bixbyite indium oxide (No. 206), tin–oxygen defect pair (Sn_In–O_i), charge 0, spin 1/2, on the In site with 6 O at a mean 2.19 Å, about C1 symmetry, nucleus: In with 6 O at 2.11 to 2.22 Å, 2.11 Å from the atom with the most spin
functional: DD-PBE0 on HSE06 geometries
remark: this charge is never the stable one; the isotropic part lacks core polarization
isotropic part of the ¹¹⁵In hyperfine interaction: -73.5 MHz
axial component of the ¹¹⁵In hyperfine tensor, (A∥ − a_iso)/2: -2.14 MHz

ZB indium phosphide, carbon–carbon defect pair (CP–CP), charge +1, spin 1/2, about Cs symmetry, nucleus: In with 3 P at 2.56 to 2.63 Å and 1 In at 3.08 Å, 4.02 Å from the atom with the most spin
functional: PBEsol on HSE06 geometries
remark: this charge is never the stable one; the isotropic part lacks core polarization
isotropic part of the ¹¹⁵In hyperfine interaction: 384 MHz
axial component of the ¹¹⁵In hyperfine tensor, (A∥ − a_iso)/2: 19.8 MHz

monoclinic hafnium oxide (No. 14), indium–lithium defect pair (In_Hf–Li_i), charge +1, spin 1/2, about C1 symmetry, nucleus: In with 7 O at 2.11 to 2.46 Å and 1 Li at 2.36 Å, part of the defect, 4.44 Å from the atom with the most spin
functional: PBEsol on HSE06 geometries
remark: the isotropic part lacks core polarization
isotropic part of the ¹¹⁵In hyperfine interaction: -79.6 MHz
axial component of the ¹¹⁵In hyperfine tensor, (A∥ − a_iso)/2: 5.62 MHz

InGaZnO4 (P2/m), interstitial N, Ga and Zn ordered in rows, charge 0, spin 1/2, about Cs symmetry, nucleus: In with 5 O at 2.16 to 2.19 Å and 1 N at 2.18 Å, 2.18 Å from the atom with the most spin
functional: PBEsol on HSE06 geometries
remark: the isotropic part lacks core polarization
isotropic part of the ¹¹⁵In hyperfine interaction: -136 MHz
axial component of the ¹¹⁵In hyperfine tensor, (A∥ − a_iso)/2: -2.68 MHz